First-principles data

LaCuF6 (space group R-3m) | r²SCAN | shortest Cu–F bond length: 1.87 Å | shortest La–F bond length: 2.59 Å
V2NiPd3 (space group Pmm2) | r²SCAN | shortest V–Pd bond length: 2.54 Å | shortest Ni–Pd bond length: 2.60 Å | shortest V–Ni bond length: 2.62 Å
Rb3Sr2CaCl9 (space group P-3m1) | r2SCAN+rVV10 | shortest Ca–Cl bond length: 2.67 Å | shortest Sr–Cl bond length: 2.79 Å | shortest Rb–Cl bond length: 3.83 Å
Sc6As2PS3 (space group C2/m) | r²SCAN | shortest Sc–P bond length: 2.60 Å | shortest Sc–S bond length: 2.65 Å | shortest Sc–As bond length: 2.67 Å
MgIrSb (space group Pnma) | r²SCAN | shortest Ir–Sb bond length: 2.61 Å | shortest Mg–Ir bond length: 2.92 Å
Zr3InN (space group C2/m) | r²SCAN | shortest Zr–N bond length: 2.24 Å | first-neighbor distance r(In–In): 2.96 Å
BaYCuTeS2 (space group Cmcm) | r2SCAN+rVV10 | shortest Cu–S bond length: 2.33 Å | shortest Cu–Te bond length: 2.62 Å | shortest Y–S bond length: 2.77 Å | shortest Ba–S bond length: 3.17 Å
C2HK5N4 (space group P4/ncc) | r2SCAN+rVV10 | shortest C–N bond length: 1.24 Å | shortest K–H bond length: 2.71 Å | shortest K–N bond length: 2.78 Å
Y(NH3)(BH4)3 (space group Cmc21) | r2SCAN+rVV10 | shortest N–H bond length: 1.02 Å | shortest H–B bond length: 1.20 Å | shortest H–Y bond length: 2.30 Å
Nb14MoIn (space group P4/mmm) | r²SCAN | first-neighbor distance r(Nb–Nb): 2.79 Å | shortest Nb–Mo bond length: 2.81 Å | shortest Nb–In bond length: 2.94 Å
CuGa4 (space group Cmcm) | r²SCAN | shortest Cu–Ga bond length: 2.52 Å | first-neighbor distance r(Ga–Ga): 2.52 Å
MoO(AsO4) (space group P4/n) | r2SCAN+U+rVV10 | shortest As–O bond length: 1.68 Å | shortest Mo–O bond length: 1.69 Å
PbAs2O4 (space group P21/c) | r²SCAN | shortest As–O bond length: 1.74 Å | shortest Pb–O bond length: 2.26 Å
Zr3NiRhAuZn3 (space group P-6) | r²SCAN | shortest Ni–Zn bond length: 2.57 Å | shortest Au–Zn bond length: 2.61 Å | shortest Rh–Zn bond length: 2.66 Å | shortest Zr–Ni bond length: 2.75 Å
Sr3LaSe4 (space group Cmmm) | r2SCAN+rVV10 | shortest La–Se bond length: 3.06 Å | shortest Sr–Se bond length: 3.09 Å
ordered K1.5Na0.5F3 (space group C2/c) | r²SCAN | first-neighbor distance r(F–F): 1.98 Å | shortest Na–F bond length: 2.15 Å | shortest K–F bond length: 2.59 Å
Y3NbO7 (space group P-1) | r²SCAN | shortest Nb–O bond length: 1.96 Å | shortest Y–O bond length: 2.18 Å
D022-TiGa3 (space group I4/mmm) | r²SCAN | first-neighbor distance r(Ga–Ga): 2.66 Å | shortest Ti–Ga bond length: 2.66 Å
Ru3Pt2 (space group C2/m) | r²SCAN | first-neighbor distance r(Ru–Ru): 2.63 Å | shortest Ru–Pt bond length: 2.67 Å
Hf2RuAu3 (space group P4mm) | r²SCAN | shortest Hf–Ru bond length: 2.80 Å | shortest Hf–Au bond length: 2.81 Å | first-neighbor distance r(Au–Au): 2.85 Å | shortest Ru–Au bond length: 2.88 Å
Rb2NaNp3S8 (space group Pc) | r2SCAN+rVV10 | shortest Np–S bond length: 2.56 Å | shortest Na–S bond length: 2.80 Å | shortest Rb–S bond length: 3.27 Å
PuGeI6 (space group C2/m) | r2SCAN+rVV10 | shortest Pu–I bond length: 2.97 Å | shortest Ge–I bond length: 2.98 Å
C24H16Cd2N14O6 (space group P-1) | r2SCAN+rVV10 | shortest C–H bond length: 1.08 Å | first-neighbor distance r(N–N): 1.17 Å | shortest O–N bond length: 1.23 Å | shortest C–N bond length: 1.33 Å | shortest Cd–N bond length: 2.35 Å
Na2Cr2SnSe6 (space group C2/m) | r²SCAN | shortest Cr–Se bond length: 2.55 Å | shortest Sn–Se bond length: 2.68 Å | shortest Na–Se bond length: 2.97 Å